DFT results

r2SCAN predicts that tetragonal Ta3Mo2Ir (space group P4/mmm, no. 123) has a reflectance (λ = 450 nm) of 59 %, a reflectance (λ = 550 nm) of 63 %, a reflectance (λ = 633 nm) of 64 % and a reflectance (λ = 650 nm) of 65 %.
r2SCAN predicts that trigonal MgHf2P3 (space group P-3m1, no. 164) has an unscreened plasma energy of the conduction electrons of 4.05 eV, a minimum unscreened plasma energy over polarizations of 2.44 eV, a lowest plasmon excitation energy of 18.86 eV, an opaque-surface solar absorptance α_sol of 56 %, a visible transmittance T_vis at a film thickness of 10 nm of 40 % and a spectral extent of optical hyperbolicity of 0.06 eV.
r2SCAN predicts that cubic NdBe13 (space group Fm-3c, no. 226) has an interband part of Im ε(ω) at a photon energy of 0.5 eV of 56, an interband part of Im ε(ω) at a photon energy of 0.75 eV of 21, an interband part of Im ε(ω) at a photon energy of 1 eV of 18, an interband part of Im ε(ω) at a photon energy of 1.25 eV of 14, an interband part of Im ε(ω) at a photon energy of 1.5 eV of 13 and an interband part of Im ε(ω) at a photon energy of 2 eV of 15.
r2SCAN predicts that Mg3Rh4Sn (space group P4/mmm) has a mean atomic volume of 15.1 Å^3/atom.
r2SCAN predicts that tetragonal EuIrSi3 (space group I4mm, no. 107) has a 5d orbital population per Eu atom (occupied states) of 2.0, an occupied Eu 5d band center relative to the Fermi level of -3.69 eV, a 4f orbital population per Eu atom (occupied states) of 6.7, an occupied Eu 4f band center relative to the Fermi level of -0.40 eV, a 5d orbital population per Ir atom (occupied states) of 8.1 and an occupied Ir 5d band center relative to the Fermi level of -3.65 eV.
r²SCAN+rVV10 predicts that monoclinic RbAgPuS3 (space group P2_1/m, no. 11) has a size of the spin moment per plutonium atom with spin-orbit interaction included of 3.85 Bohr magnetons and a total spin moment (SOC included) of 3.87 μB per formula unit.
r2SCAN gives monoclinic CsTlBeF4 (space group P2_1/m, no. 11) a mean atomic volume of 18.2 Å^3/atom.
r²SCAN+rVV10 gives aurivilliusite (Hg2OI) a band gap pressure coefficient of -14.7 meV/GPa, a calculated volume deformation potential of the band gap a_V of 0.50 eV, a calculated rate of change of the minimum vertical gap with the natural logarithm of volume of 0.00 eV and a bulk modulus of 34.3 GPa.
r2SCAN predicts that tetragonal YRuSi3 (space group I4mm, no. 107) has an interband part of Im ε(ω) at a photon energy of 3 eV of 15 and an interband part of Im ε(ω) at a photon energy of 5 eV of 11.
r2SCAN predicts that Sr3Zn4Ga2 (space group C2/m) has an average QTAIM atomic volume of Sr of 20.3 Å^3, an average QTAIM atomic volume of Zn of 25.9 Å^3 and an average QTAIM atomic volume of Ga of 29.9 Å^3.
r2SCAN predicts that NaBaCrH6 (space group F-43m) has an enthalpy of formation of -0.39 eV atom⁻¹.
r2SCAN gives PdCuSn (space group I4mm) an average partial charge on palladium by Bader partitioning of -0.54 e, an average partial charge on copper by Bader partitioning of 0.06 e and an average partial charge on tin by Bader partitioning of 0.49 e.
r2SCAN predicts that trigonal NaTaTeO6 (space group P-31c, no. 163) has a principal component of the electric field gradient at the sodium site of 0.007 ×10²¹ V/m², an electric field gradient asymmetry η at the sodium nucleus of 0.00, a size of the Na NMR quadrupolar coupling C_Q of 0.017 MHz, a highest NQR transition frequency for Na of 0.009 MHz, a principal component of the electric field gradient at the tantalum site of 18.0 ×10²¹ V/m² and an electric field gradient asymmetry η at the tantalum nucleus of 0.00.
r2SCAN gives hexagonal Zr6CoSn2 (space group P-62m, no. 189) an average interband contribution to Im(ε) in the 800–2500 nm range of 28.
r2SCAN gives monoclinic Ba2Ni2As2N (space group C2/m, no. 12) an enthalpy of formation of -0.76 eV atom⁻¹.
r2SCAN gives tetragonal ScZr2Ru5Si2 (space group P4/mbm, no. 127) a reflectance (λ = 450 nm) of 51 %, a reflectance (λ = 550 nm) of 53 %, a reflectance (λ = 633 nm) of 55 % and a reflectance (λ = 650 nm) of 54 %.
r2SCAN predicts that orthorhombic Bi(SeO3)Cl (space group Pnma, no. 62) has an average partial charge on bismuth by Bader partitioning of 2.03 e, an average partial charge on selenium by Bader partitioning of 2.10 e, an average partial charge on chlorine by Bader partitioning of -0.70 e and an average partial charge on oxygen by Bader partitioning of -1.14 e.
r2SCAN predicts that Na2PbUO6 (space group R3) has an average partial charge on sodium by Bader partitioning of 0.89 e, an average partial charge on lead by Bader partitioning of 2.18 e, an average partial charge on uranium by Bader partitioning of 3.00 e and an average partial charge on oxygen by Bader partitioning of -1.16 e.
r2SCAN gives tetragonal Li2SrSiS4 (space group I-42m, no. 121) a m_e* (DOS) of 0.45 m_e, an effective density of states at the conduction band edge at 300 K of 7.7e+18 cm^-3, a gap to the next-higher conduction band of 1.41 eV, an effective mass of a hole (m*_h) of 0.90 m_e, an effective hole mass for density of states calculations of 0.87 m_e and a N_V (300 K) of 2e+19 cm^-3.
r²SCAN+rVV10 shifted to the HSE06 gap gives monoclinic NH4B11O16(OH)2 (space group C2/c, no. 15) a long-wavelength index of refraction of 1.52, a high-frequency relative permittivity of 2.30, a refractive index n (λ = 589 nm) of 1.53, a Δn(λ → ∞) of 0.105, an optical birefringence at 589 nm of 0.108 and an Abbe no. of 81.
r²SCAN+rVV10 predicts that monoclinic Rb4Sb2S5 (space group Cm, no. 8) has a centre of gravity of the occupied S 3p states with respect to the top of the valence band of -1.55 eV.
r2SCAN predicts that orthorhombic Ba2NbN3 (space group Cmce, no. 64) has a nearest-neighbour Nb–N distance of 1.91 Å and a nearest-neighbour Ba–N distance of 2.78 Å.
r2SCAN predicts that tetragonal LiLa2CuO2Te2 (space group P-4m2, no. 115) has a splitting of the top two valence bands of 0.00 eV.
r2SCAN predicts that Cs2Rb2RhO4 (space group C2/m) has a C11 of 47.0 GPa, a C12 of 22.2 GPa, a C13 of 26.4 GPa, a C22 of 71.5 GPa, a C23 of 15.8 GPa and a C33 of 56.8 GPa.
HSE06 gives KLaSiO4 (space group Pnma) a calculated smallest valence-to-conduction band separation at the same k-point of 6.47 eV and a calculated fundamental gap including spin–orbit effects of 6.46 eV.
r2SCAN predicts that IrAgZn2 (space group P4/mmm) has a maximum ρλ over the transport axes of 12.4 ×10⁻¹⁶ Ω m².
r2SCAN predicts that monoclinic Y3Co2Ge4 (space group C2/m, no. 12) has a bulk elastic modulus of 98 GPa.
r²SCAN + SOC predicts that hexagonal RaCa2Y6O12 (space group P-6, no. 174) has a r2SCAN gap with SOC of 3.79 eV.
r2SCAN predicts that LaPd2Ga (space group R-3m) has a bulk elastic modulus of 92 GPa.
r2SCAN predicts that tetragonal Pt7InSn2Bi2 (space group I4/mmm, no. 139) has a DOS at the Fermi level (SOC included) of 0.51 per eV per atom.
r2SCAN predicts that orthorhombic Y4GaSn3 (space group Pmm2, no. 25) has a CIE 1976 lightness of 72, a colour parameter a* of 0.00, a b* coordinate in CIELAB colour space of -1 and a C* of 1.
r2SCAN gives CsCu2F4 (space group I41/a) a saturation magnetic polarisation J_s of 0.097 T and a degree of spin polarisation at the Fermi energy of -100 %.